Calculations on gas-phase MoO$_{2}$F$_{2}$ + HN(CH$_{3}$)$_{2}$ ⟶ MoO$_{2}$(N(CH$_{3}$)$_{2}$)F + HF with r2SCAN-D4//ωB97X-D3(BJ) (remark: the same calculation in ωB97M-V missed its lab check on transition metals' reaction enthalpies) yield a ΔH$_{rxn}$ at 298 K of 18.9 kJ mol⁻¹.

With DD-PBE0 on HSE06 geometries, we obtain for a defect pair of Y incorporated on the Zr sublattice and Ta incorporated on the Zr sublattice in monoclinic ZrO$_{2}$ in P2$_{1}$/c (charge -1, spin 1/2, about C1 symmetry, nucleus: Zr with 7 O at 2.07 to 2.26 Å, 3.46 Å from the atom with the most spin) (remark: hardly checked against measurements for such a metal; the isotropic part lacks core polarization) a b(⁹¹Zr) (axial hf coupling, A∥ = a + 2b) of -0.57 MHz.

Calculations on an anatase TiO$_{2}$ supercell of 16 formula units with 1 Ti replaced by Y and 1 Li added interstitially (lowest arrangement found, stress-free, space group P1, the ideal anatase cell's axes a ≤ b) with r2SCAN+rVV10 (remark: not checked against measurements) yield a lattice parameter a of 3.813 Å, a b-axis length of 3.830 Å, a cell length c of 9.602 Å, a volume per formula unit of 35.05 Å^3 and a largest deviation of α, β or γ from 90° of 0.1 °.

Calculations on gaseous Co(NMe2)2 (name: bis(dimethylamido)cobalt) with G0W0@ωB97X-D3(BJ)//ωB97X-D3(BJ) (remark: not checked against measurements) yield a binding energy of occupied level 19 counted down from the HOMO, degenerate levels counted once of 14.8 eV, a binding energy of occupied level 20 counted down from the HOMO, degenerate levels counted once of 14.9 eV, a binding energy of occupied level 21 counted down from the HOMO, degenerate levels counted once of 15.0 eV, a binding energy of occupied level 22 counted down from the HOMO, degenerate levels counted once of 15.1 eV, a binding energy of occupied level 23 counted down from the HOMO, degenerate levels counted once of 15.4 eV and a binding energy of occupied level 24 counted down from the HOMO, degenerate levels counted once of 15.7 eV.

Calculations on a Mn interstitial in Aurivillius-phase SrBi$_{2}$Ta$_{2}$O$_{9}$ in Cmc2$_{1}$ (with the pure elements as reservoirs) with r2SCAN with HSE06 band edges (remark: a lower state may be missing; not checked against measurements) yield a formation energy for E$_{F}$ in the middle of the band gap of -2.34 eV and a stable charge state q at midgap E$_{F}$ of 3 e.

Calculations on SiCl$_{3}$I* → SiCl$_{2}$I* + Cl* on Co/Si-terminated CoSi$_{2}$(110) with optB88-vdW//rev-vdW-DF2 (remark: not checked against measurements) yield a reaction energy E$_{rxn}$, non-interacting separate adsorbates of -1.17 eV.

Calculations on a defect pair of Sc incorporated on the Ga sublattice and Mn incorporated on the Ga sublattice in α-GaN (charge +2, spin 1, about Cs symmetry) with r2SCAN on HSE06 geometries yield a summed spin population Σρ(Ga) of 0.11 electrons, a summed spin population Σρ(Mn) of 1.94 electrons, a summed spin population Σρ(N) of -0.06 electrons and a summed spin population Σρ(Sc) of 0.01 electrons.

Calculations on the bond scission step NiCl$_{2}$* → NiCl* + Cl* on the Ni/Si-terminated (111) facet of NiSi at an initial coverage of 5.2 I* per nm² (1.16 nm² cell) with harmonic transition-state theory on optB88-vdW//rev-vdW-DF2 (remark: the same calculation in rev-vdW-DF2 missed its lab check on clean surfaces' barriers; the barrier may be too high, as the path starts above the reactants' lowest state; the saddle has no imaginary mode on a rigid slab; the layer rearranges into a higher form than its reference, and a lower one may exist; any barrier to entering the layer is left out; the saddle is mainly another motion than the bond's breaking) yield a log₁₀ of the reaction probability per gas-surface collision at 300 °C, without blocking by the layer of 0.0.

With HSE06 on r2SCAN+rVV10 geometries, we obtain for monoclinic (P21/c) Hf0.5Zr0.5O2 with Ga on 12.5% of the cation sites and compensating vacancies on 3.12% of the O sites (clamped to the polar phase's (111) plane at +2% biaxial strain, in its own lowest orientation, one quasi-random Hf14Zr14Ga4O62 cell) (remark: not checked against measurements; the polar phase is strongly distorted) a shift of the highest occupied level from its position in the polar Pca2_1 film, using anion alignment of 0.02 eV and an E$_{CBM}$ − E$_{CBM}$(polar Pca21 film), aligned at the anions of -0.05 eV.

Calculations on the aqueous cleavage of the Sc-O bond of ScF2(H2O)-OSc(OH)2(H2O) (a cluster model of Sc2O3) by H3PO4 (3 further explicit waters, etchant at 1 mol/L, a path on which the metal first binds the new group) with ωB97M-V/C-PCM//B3LYP-D4 (remark: this method missed its lab check; the metal has fewer neighbors than in many solids, so may react far more easily than its film; the metal may hold too few waters; ωB97M-V's barriers on metals are below measured ones; forms with a further bridge, which can be much lower, were left out) yield a Δ‡G at 25 °C (greatest increase from the reactants or any preceding local minimum) of 49.1 kJ mol⁻¹ and a lg(k/s⁻¹) per bond from Eyring theory at 25 °C and c(etchant) = 1 mol/L of 4.2.

With binary-encounter-Bethe (BEB) theory on G0W0 levels//ωB97X-D3(BJ), we obtain for gaseous Sn(nBu)Cl2 (name: butyldichlorotin) (remark: not checked against measurements) a k$_{iz}$ (Maxwellian, T$_{e}$ = 2 eV) of 5.8e-16 m³/s, a k$_{iz}$ (Maxwellian, T$_{e}$ = 3 eV) of 4.9e-15 m³/s, a k$_{iz}$ (Maxwellian, T$_{e}$ = 5 eV) of 3.2e-14 m³/s and a k$_{iz}$ (Maxwellian, T$_{e}$ = 10 eV) of 1.7e-13 m³/s.

With HISS + transition-state theory with r2SCAN prefactors, we obtain for an O vacancy in amorphous In-Ga-Zn oxide (In:Ga:Zn = 1:3:2) (168-atom sample no. 2) (remark: a learned potential made the glass; not checked against measurements) a log₁₀(D₀ / cm² s⁻¹) for charge state +2, 100–400 °C of -0.9.

Calculations on one impact of a neutral 25 eV Ar atom on α-quartz SiO$_{2}$(0001) with 9.7 geminal silanol groups/nm², dosed with 5.6 HCl/nm² (incident along the normal, aimed at a point 0.1 Å from the highest Si atom, on a line that passes 1.22 Å from Cl 0.6 Å above the top and 0.10 Å from Si 1.1 Å below the top, slab at 0 K, depths below the host's highest atom, negative above it) with r2SCAN molecular dynamics (remark: the total energy wasn't well conserved; one trajectory, not a mean) yield a slab KE at t = 1.2 fs of 0.00 eV, a slab KE at t = 7.1 fs of 0.00 eV, a slab KE at t = 13 fs of 0.01 eV, a slab KE at t = 19 fs of 0.38 eV, a slab KE at t = 24.1 fs of 2.67 eV and a slab KE at t = 26.9 fs of 5.03 eV.

With rev-vdW-DF2, we obtain for AlI$_{2}$* → AlI* + I*, Al/Cu-terminated θ-CuAl$_{2}$(101) an Al-I bond length in the transition state (breaking bond) of 3.60 Å, an absolute value of the transition-state imaginary frequency, frozen slab of 19 cm-1, a net atomic Bader charges summed over the adsorbate in the transition state of -0.31 e and a ΔZPE‡ (forward) of -0.01 eV.

Calculations on SiH$_{2}$Cl adsorbed on the Cp-precovered, Co/Si-terminated CoSi(100) surface (1.9 Cp/nm²) (1.56 nm² cell) with rev-vdW-DF2 yield a Bader net charge Q$_{ads}$ of -0.07 e, an adsorption-induced work function change of 0.13 eV and a highest unscaled harmonic adsorbate frequency ω$_{max}$ of 2080 cm-1.

Calculations on a Si atom (in C7H18NSi, which has no bond to the surface; bonded to N and 3 C) of reacted trimethyl(pyrrolidino)silane (turned into C7H18NSi (with H from the slab, with no bond to the surface)) on hydroxylated anatase TiO$_{2}$(001) at a terminal OH coverage of 4.7 nm⁻² (coverage 0.78 per nm²) with HSE06 ΔSCF on r2SCAN+rVV10 geometries (remark: its lab check passed, but had no case like this; the real surface's full reconstruction is left out; other products may be lower) yield a BE(Si 2p3/2) relative to E$_{vac}$ of the surface prior to adsorption (single-line experimental calibration) of 107.37 eV.

Calculations on the recoil ejection of MoBr2 from the surface of initially bare Mo(110), then modified (added Br: 7.2 per nm²) (kick along the outward normal to the group MoBr2 as a whole with ligands that it shared with its neighbours, which has 10 Mo-Mo and 4 Br-Mo bonds to the surface and whose Mo lies 2.08 Å below the highest atom, 0.84 nm² cell at 0 K, one trajectory after a recoil of 9.642 eV) with r2SCAN molecular dynamics yield a force on MoBr$_{2}$ at 21.74 fs (positive back toward the surface) of 3.41 eV/Å, a force on MoBr$_{2}$ at 43.38 fs (positive back toward the surface) of 4.25 eV/Å, a force on MoBr$_{2}$ at 67.98 fs (positive back toward the surface) of 3.09 eV/Å, a force on MoBr$_{2}$ at 95.99 fs (positive back toward the surface) of 2.67 eV/Å, a force on MoBr$_{2}$ at 130.53 fs (positive back toward the surface) of 2.18 eV/Å and a force on MoBr$_{2}$ at 178.53 fs (positive back toward the surface) of 1.56 eV/Å.

Calculations on a defect pair of a Ge substitutional and an Au substitutional in Si-I (charge +1, spin 1, about Cs symmetry, nucleus: Au with 3 Si at 2.43 Å and 1 Ge at 2.57 Å, part of the defect and with the most spin) with hybrid DFT (HSE06) (remark: transition-metal guests' couplings missed their lab check; the ground state is unsure; the orbital term is left out, and may be large) yield a smallest-magnitude principal value of the ¹⁹⁷Au hyperfine tensor of -30.3 MHz, a middle-magnitude ¹⁹⁷Au hyperfine A-tensor eigenvalue of -31.4 MHz, an A(¹⁹⁷Au) principal value (largest in magnitude) of -61.3 MHz and a core-polarization term of ¹⁹⁷Au A$_{iso}$ of -2.99 MHz.

Calculations on a defect pair of Zr incorporated on the Y sublattice and Al incorporated on the Y sublattice in C-type Y$_{2}$O$_{3}$ (in its lowest form at each charge) with hybrid DFT (HSE06) (remark: the supercell may bias an open shell's anisotropy; unreliable, as a carrier is only weakly bound; its two charges lie on unlike sites or axes; not checked against measurements) yield a (+1/0) charge transition level above the VBM at -1.5% hydrostatic volume change of 5.071 eV, a (+1/0) charge transition level above the VBM at +1.5% hydrostatic volume change of 5.015 eV, a defect level (+1/0) above E$_{v}$ with -2% biaxial strain in the (001) plane, in the energetically preferred orientation of 4.939 eV, a defect level (+1/0) above E$_{v}$ with +2% biaxial strain in the (001) plane, in the energetically preferred orientation of 4.815 eV, a defect level E(+1/0) − E$_{v}$ in the most stable orientation, uniaxially stressed along [110] to -1% strain of 5.034 eV and a defect level E(+1/0) − E$_{v}$ in the most stable orientation, uniaxially stressed along [110] to +1% strain of 5.028 eV.

Calculations on a surface N atom (bonded to H and 2 Si; donating an H bond to N; level with the adsorbate-free surface's top heavy atom) beside reacted acetic acid (split into C2H3O2 (on Si) and H (on N)) on clean (10$\bar{1}$0) surface of β-Si$_{3}$N$_{4}$ (coverage 0.76 per nm²) with HSE06 ΔSCF on r2SCAN+rVV10 geometries (remark: its lab check passed, but had no case like this; other products may be lower) yield a BE(N 1s) relative to E$_{vac}$ of the surface prior to adsorption (single-line experimental calibration) of 403.25 eV and a N 1s CLS relative to the substrate component of -0.34 eV.

Calculations on near-interface C_O plus H in an a-Al$_{2}$O$_{3}$/a-InGaZnO$_{4}$ stack (1.2 Å into the amorphous InGaZnO4 from interface 1) with HISS (remark: one site in one model; one charge is only metastable; the passivant doesn't stay bonded at the defect; includes a wider rearrangement of the stack; its depth differs with its charge; the same calculation in HSE06 missed its lab check) yield a thermodynamic charge-state transition energy (+5/+4) measured from the valence band top of amorphous InGaZnO$_{4}$ of 5.02 eV.

Calculations on a Ga atom (bonded to 4 O; 3.49 Å from the defect) at interstitial H (charge -1; as a hydroxyl; nearest metals Ga at 2.5 Å, Ga at 2.6 Å, In at 2.9 Å, In at 3.1 Å and Ga at 3.3 Å) in a-InGaO (In:Ga = 1:2) with HSE06 on r2SCAN geometries (remark: such values missed their lab check; a learned potential made the glass; it may ionize in a larger cell; metals trap two of the electrons, and in HSE06 such forms are almost never as stable as charge +1) yield a ⁷¹Ga quadrupolar coupling constant C_Q of 15.2 MHz.

With hybrid DFT (HSE06), we obtain for Mg on Hf's site next to Si on Hf's site in HfZrO4 in Pc (polar orthorhombic phase, Hf and Zr in alternate (001) planes, charge -1, spin 1/2, about C1 symmetry, nucleus: Mg with 6 O at 2.02 to 2.42 Å, part of the defect, 5.24 Å from the atom with the most spin) (remark: this charge is never the stable one; the isotropic part lacks core polarization) a ²⁵Mg HFC principal component A$_{ii}$ (smallest in magnitude) of -0.01 MHz, a principal value of A(²⁵Mg) with the second-largest magnitude of 0.10 MHz and a principal value of A(²⁵Mg) with the greatest magnitude of 0.11 MHz.

Calculations on a W atom (bonded to 14 W at 2.73 to 3.22 Å; 4.4 Å into the electrode from the electrode's outer plane) in a stack of amorphous Al$_{2}$O$_{3}$ MIM capacitor with W(110) electrodes with LAK ΔSCF on r2SCAN geometries (remark: atoms' shifts narrowly missed their lab check; one small model of the interface; the stack has a lower, rebuilt form) yield a W 4f7/2 BE (vs. E$_{F}$, calibrated to one measured line) of 31.17 eV and a W 4f core-level shift relative to the mean binding energy inside the electrode of -0.01 eV.